First-principles data

interstitial H near the HfO2/Ge(001) interface, 2.3 Å into the Ge from interface 2, the lower (001) face of Ge against HfO2, bonded to 2 Ge at charge +1, bonded to 1 Ge at charge -1; HISS (remark: one site in one model; a metastable level in HSE06; the same calculation in HSE06 missed its lab check); (+1/0) charge transition level above the Ge VBM 0.58 eV
V_O defect in amorphous In-Si-Zn oxide, In/Si/Zn = 3/1/2, mean over 3 sites with 2 In + 1 Si around the O site; HSE06 (remark: a learned potential made the glass; not checked against measurements; the RPA puts such levels lower in energy; leaves out sites that trap nothing; some of its traps are shallow in r2SCAN, and may ionise in a larger cell); thermodynamic transition level ε(+2/0) measured downwards from the CBM, after any downhill hop in each charge state -0.44 eV
(010)-oriented freestanding β-Ga2O3 (C2/m) film 10 cation layers thick, indexed on a 12.2 × 3.0 × 5.8 Å cell, with 2 × (O replaced by 2 Cl) on each face per 69 Å² cell; r²SCAN on r²SCAN+rVV10 geometries (remark: not checked against measurements); surface energy per unit area (mean of both faces, relative to the crystal and free HCl and H2O at 0 K) 0.66 J/m²; energy relative to the bulk β (C2/m) phase and free HCl and H2O at 0 K 141.7 meV per cation; formation energy of the Cl-substituted slab from the clean slab and HCl with loss of H2O, per O replaced by 2 Cl (negative if favourable) -1.879 eV; absolute vacuum-level difference between the two surfaces 0.00 eV
cubic Y2O3 (Ia-3), H–N complex (H_i–N_O), charge 0, C1 symmetry, local vibrational mode: the highest of 3, mainly a stretch of N-H; PBEsol at r²SCAN's lattice; vibrational frequency in the harmonic approximation 3140 cm^-1
sinoite (Si2N2O), substitutional Sb on the Si site, net spin 0 μB at charge -1 and 1 μB at charge -2; HISS (remark: one charge is never the lowest (negative U); the same atoms are lower as another defect; this method missed its lab check); ε(-2/-1) − Ev 6.54 eV; Ec − ε(-2/-1) 0.89 eV
CH3CH(CH3)NC(CH3)NC(CH3)CH3* → CH3CH(CH2)NC(CH3)NC(CH3)CH3* + H* on the Al-terminated NiAl(100) surface; r²SCAN+rVV10//rev-vdW-DF2 (remark: not checked against measurements); ΔE of reaction with adsorbates at infinite separation -0.68 eV
amorphous InGaZnO4 quenched at 3 K/ps, O atom (bonded to 2 In and 2 Zn at 2.02 to 2.12 Å), defect-free, quenched sample 6; HSE06 on r²SCAN geometries (remark: such values missed their lab check; a learned potential made the glass); ¹⁷O NMR quadrupolar coupling parameter C_Q 3.18 MHz
SiH2Cl adsorbed on Si-terminated NiSi2(111) precovered with 1.7 PF3 per nm², 1.15 nm² cell; optB88-vdW//rev-vdW-DF2 (remark: the same calculation in rev-vdW-DF2 missed its lab check on clean surfaces; an adsorbed state may be short-lived); formation energy taking SiH4(g), HCl(g) and H2(g) as reference states -1.73 eV; change in E_ads with respect to the pristine surface (positive = less strongly bound) -0.14 eV
alpha-quartz GeO2 (P3121), F on O's site next to F on O's site, charge +1, spin 1/2, about C1 symmetry, nucleus: O with 2 Ge at 1.74 to 1.76 Å, 3.07 Å from the atom with the most spin; r²SCAN on HSE06 geometries (remark: this charge is never the stable one); e²qQ/h for ¹⁷O -7.17 MHz; Voronoi spin population of the atom 0.028 electrons
hexagonal La2O3 (P-3m1), Fe on La's site, charge 0, spin 5/2, about C3v symmetry, nucleus: O with 1 Fe at 1.90 Å and 3 La at 2.51 to 2.59 Å, 1.9 Å from the atom with the most spin, mean of 3 alike; r²SCAN on HSE06 geometries (remark: in a test radical the isotropic part was over 25% off the all-electron value); isotropic ¹⁷O hyperfine constant A_iso -11.8 MHz; ¹⁷O anisotropic hfi parameter (A∥ − a)/2 -1.20 MHz
OH-terminated α-cristobalite SiO2(101) bearing 4.9 single Si–OH groups per square nanometer, O atom (in Cl2HO3Si; bonded to O and Si) of the adsorbed product of the step O-SiHCl2* + O3 → O-SiCl2(OOOH)* (earlier: SiHCl3 binds at O-H and loses Cl as HCl), coverage 0.61 per nm²; r²SCAN ΔSCF on r²SCAN+rVV10 geometries (remark: its lab check passed, but had no case like this; the product may have lower forms); O 1s binding energy (referenced to the vacuum level of the adsorbate-free surface, calibrated to one measured line) 538.90 eV; EB(O 1s) − EB(substrate O 1s) 0.93 eV; initial-state component of the O 1s binding energy shift with respect to the substrate line 1.44 eV; ΔBE_final(O 1s) vs. substrate peak -0.51 eV
aqueous-phase conversion of [Ba(H2PO4)(H2O)8]⁺ to [Ba(HPO4)(H2O)7] with release of H2O and H⁺, ligand, in any protonation state: phosphate; LC-ωPBE-D3(BJ)/SMD//B3LYP-D4 with no outer waters and a literature proton hydration energy (remark: the same calculation in ωB97M-V/SMD missed its lab check; the method's mean absolute error on like measurements is 4.1 log units); negative base-10 logarithm of the acid dissociation constant at 25 °C 3.8
Si2H6* → 2 SiH3* step on the Co/Si-terminated CoSi(100) surface at a precoverage of 3.4 CH2CHCH2 per nm², 1.17 nm² cell; harmonic transition-state theory on rev-vdW-DF2 (remark: this method missed its lab check on clean surfaces' barriers; the layer rearranges into a higher form than its reference, and a lower one may exist; only an estimate, as no saddle converged); log10 of the site-normalized backward rate constant in s⁻¹ at unit coverages, 300 °C 3.4; log10(reaction probability per collision from the gas) at 300 °C, site blocking by the layer ignored -0.1
protonolysis reaction MoO2Br2(g) + PH3(g) → MoO2(PH2)Br(g) + HBr(g); ωB97X-D3(BJ); ΔrS(298 K, 1 bar) 4.1 J/(mol K); ΔZPE of reaction -4.6 kJ/mol
W (Im-3m), ordered alloy with Hf on 1 of 16 W sites, neutral W15Hf cell of symmetry Pm-3m; r2SCAN (remark: good to about 1 Å³); volume change per Hf atom relative to the pure host 3.3 Å3
H-covered ZrN(100) at a coverage of 28.6 H atoms/nm², starting from the clean surface, removal of one surface atom as Zr(g), 0.84 nm² cell; RPBE//r²SCAN+rVV10 (remark: not checked against measurements; a rebuilt layer, which a real surface needn't reach; an upper bound); minimum removal energy over the sites sampled, any ligands coming from the surface 8.43 eV